Computed values

Ce$_2$Ni$_7$P$_4$ [Pmn2$_1$, No. 31]
functional: r²SCAN
nearest neighbours (Ni–P): 2.14 Å
nearest neighbours (Ce–P): 2.87 Å

Zr$_6$ZnIn [Pm$\bar{3}$, No. 200]
functional: r²SCAN
nearest neighbours (Zr–Zr): 2.74 Å
nearest neighbours (Zr–Zn): 3.10 Å
nearest neighbours (Zr–In): 3.12 Å

LaTiAsO [P4/nmm, No. 129]
functional: r²SCAN
nearest neighbours (La–O): 2.39 Å
nearest neighbours (Ti–As): 2.57 Å

Tl$_2$VBr$_4$ [Pbam, No. 55]
functional: r2SCAN+U+rVV10
nearest neighbours (V–Br): 2.63 Å
nearest neighbours (Tl–Br): 3.22 Å